DFT results

Mo(NH)(PF₃)₃ adsorbed on the Mo/N-terminated (001) surface of β-Mo₂N; rev-vdW-DF2 (remark: some starts fell apart, so it may be short-lived); shortest Mo–N bond length between adsorbate and surface 2.09 Å; nearest-neighbor distance from adsorbate Mo to surface Mo 2.88 Å; shortest F–Mo bond length between adsorbate and surface 2.33 Å; shortest N–Mo bond length between adsorbate and surface 2.09 Å; r_max(Mo–P), adsorbate-internal bonds 2.33 Å; r_max(F–P), adsorbate-internal bonds 1.71 Å